{"compound": "Ag2BaGe2", "space_group": "I4/mmm", "method": "MACE-MPA-0 (machine-learned potential)", "formation enthalpy [eV/atom]": -0.35}
{"compound": "AgNb", "space_group": "P4/nmm", "method": "PET-OMat-S (machine-learned potential)", "formation enthalpy [eV/atom]": 0.12}
{"compound": "C2Mo3", "space_group": "R-3c", "expt.": "C2Mo3 (phase not stated): formation enthalpy -64 kJ/mol", "method": "vdW-DF3-opt2", "formation enthalpy [eV/atom]": -0.14}
{"compound": "InNiRhSc", "space_group": "F-43m", "method": "r2SCAN meta-GGA", "formation enthalpy [eV/atom]": -0.65}
{"compound": "Hf2Pt3Zn3Zr", "space_group": "Amm2", "method": "PET-OMat-S (machine-learned potential)", "formation enthalpy [eV/atom]": -0.83}
{"compound": "Al2Te2BrI", "space_group": "Cm", "method": "PBEsol+D3(BJ)", "remark": "doubtful: it includes the strain energy of another functional's geometry", "formation enthalpy [eV/atom]": -0.67}
{"compound": "NaPbSb", "space_group": "P4/nmm", "method": "DFT-LDA", "formation enthalpy [eV/atom]": -0.15}
{"compound": "S2TeY2", "space_group": "P-3m1", "method": "PET-OMat-S (machine-learned potential)", "formation enthalpy [eV/atom]": -1.87}
{"compound": "AgAs4Ba4Li3", "space_group": "Imm2", "method": "r2SCAN+rVV10", "formation enthalpy [eV/atom]": -1.13}
{"compound": "Pt3S2Se4", "space_group": "P3m1", "method": "rev-vdW-DF2", "formation enthalpy [eV/atom]": -0.42}
{"compound": "Cl3Cs", "space_group": "R-3m", "method": "HSE06 hybrid DFT", "formation enthalpy [eV/atom]": -1.07}
{"compound": "Ge4SSe4Sn", "space_group": "R3m", "method": "vdW-DF3-opt1", "remark": "doubtful: it includes the strain energy of another functional's geometry", "formation enthalpy [eV/atom]": -0.29}
{"compound": "BiSbO4", "space_group": "I41/a", "method": "RPA@r2SCAN", "formation enthalpy [eV/atom]": -1.41}
{"compound": "Br2CaN2Sr3", "space_group": "Pm", "method": "DFT (PBEsol)", "formation enthalpy [eV/atom]": -1.45}
{"compound": "Ag3S3SeV", "space_group": "R3m", "method": "rMS-RPBEl", "formation enthalpy [eV/atom]": -0.33}
{"compound": "AsN3Nb3Ta", "space_group": "Pmm2", "method": "r2SCAN meta-GGA", "formation enthalpy [eV/atom]": -0.91}
{"compound": "K2N9Na", "space_group": "C2/m", "method": "DFT (PBEsol)", "formation enthalpy [eV/atom]": -0.18}
{"compound": "NiRh2Ta", "space_group": "P4/mmm", "method": "r2SCAN meta-GGA", "formation enthalpy [eV/atom]": -0.54}
{"compound": "Ca2Cl3O2", "space_group": "C2/m", "method": "SevenNet-l3i5 (machine-learned potential)", "formation enthalpy [eV/atom]": -1.90}
{"compound": "Ca2O3Sr", "space_group": "P-3m1", "method": "r2SCAN meta-GGA", "formation enthalpy [eV/atom]": -3.14}
{"compound": "BCoMn", "space_group": "Ima2", "method": "DFT (PBEsol)", "formation enthalpy [eV/atom]": -0.36}
{"compound": "BiSeBr (bismuth selenide bromide)", "space_group": "P21/m", "method": "PET-MAD-S 1.6+D3(BJ) (machine-learned potential)", "formation enthalpy [eV/atom]": -0.73}
{"compound": "AcCuO6Se", "space_group": "P312", "method": "r2SCAN+rVV10", "formation enthalpy [eV/atom]": -1.64}
{"compound": "VMo2NbC4", "space_group": "Cmmm", "method": "r2SCAN+SOC", "remark": "doubtful: it includes the strain energy of another functional's geometry", "formation enthalpy [eV/atom]": -0.26}